| Compound | Space group | Functional | EFG V_zz (Ag) [×10²¹ V/m²] | EFG asymmetry (Ag) | EFG V_zz (Cr) [×10²¹ V/m²] | EFG asymmetry (Cr) | Size of the Cr NMR quadrupolar coupling C_Q [MHz] | Frequency of the uppermost Cr NQR line [MHz] |
|---|---|---|---|---|---|---|---|---|
| Ag2CrF6 | P-1 | r2SCAN+U | 8.59 | 0.28 | 7.38 | 0.65 | 26.8 | 14.3 |